r2SCAN+rVV10 predicts that an I dopant on a Cl site (site 4 of 4) in ordered Hf0.5Ti0.5Cl4 in P2, monoclinic (1 out of 24) has a calculated width of the largest electronic gap close to E_F of 1.952 eV and a calculated energy gap between occupied and unoccupied states of 1.952 eV.
B3LYP gives 2H-MoSe2 in P63/mmc (under +3% of biaxial strain in the (0001) plane) a calculated width of the largest electronic gap close to E_F of 1.588 eV and a calculated energy gap between occupied and unoccupied states of 1.588 eV. Experiment gives unstrained MoSe2 (2H, P63/mmc) a band gap of 1.1 eV (indirect).